{"formula": "c-BN", "case": "native boron interstitial, +3 charge state, Td symmetry", "xc": "PBEsol at r2SCAN's lattice", "mean distance from B to 4 N neighbours (for the defect's B) [Å]": 1.524}